r2SCAN on HSE06 geometries run on monoclinic O2Zr (P21/c), zirconium-site ruthenium, charge +1, spin 3/2, about C1 symmetry, nucleus: Zr with 7 O at 2.04 to 2.25 Å, 3.2 Å from the atom with the most spin (remark: hardly checked against measurements for such a metal; the isotropic part lacks core polarization; in a test radical the isotropic part was over 25% off the all-electron value) finished: b(⁹¹Zr) (axial hf coupling, A∥ = a + 2b) = -0.99 MHz